Computed values

With PBEsol+DMFT, we obtain for TaCo$_2$Al (space group #123) a largest lasting moment of a d shell in the paramagnet of 0.152 μB, a largest instantaneous moment of a d shell of 1.397 μB and a mass enhancement of the quasiparticles of 1.270.

Calculations on Zr$_3$V$_3$N$_4$ (space group #155) with PBEsol+DMFT yield a largest lasting moment of a d shell in the paramagnet of 0.191 μB, a largest instantaneous moment of a d shell of 1.782 μB and a mass enhancement of the quasiparticles of 1.191.

Calculations on MnAu$_2$Ga (space group #225) (-1.2% axial strain in the [110] direction) with PBEsol+DMFT yield a largest lasting moment of a d shell in the paramagnet of 3.792 μB and a largest instantaneous moment of a d shell of 3.887 μB.

Calculations on ZrSiNbN$_3$ (space group #156) with PBEsol+DMFT yield a largest lasting moment of a d shell in the paramagnet of 0.099 μB, a largest instantaneous moment of a d shell of 1.613 μB and a mass enhancement of the quasiparticles of 1.058.

With PBEsol+DMFT, we obtain for VAu (space group P4/mmm) a largest lasting moment of a d shell in the paramagnet of 1.078 μB, a largest instantaneous moment of a d shell of 2.251 μB and a mass enhancement of the quasiparticles of 2.006.

Calculations on TiSnPtSe6 (space group P3m1) with PBEsol+DMFT yield a largest lasting moment of a d shell in the paramagnet of 0.064 μB and a largest instantaneous moment of a d shell of 1.450 μB.

Calculations on W$_2$IrNi (space group #25) with PBEsol+DMFT yield a largest lasting moment of a d shell in the paramagnet of 0.077 μB, a largest instantaneous moment of a d shell of 1.061 μB and a mass enhancement of the quasiparticles of 1.111.

Calculations on MoIr (space group #123) with PBEsol+DMFT yield a largest lasting moment of a d shell in the paramagnet of 0.057 μB, a largest instantaneous moment of a d shell of 1.753 μB and a mass enhancement of the quasiparticles of 1.071.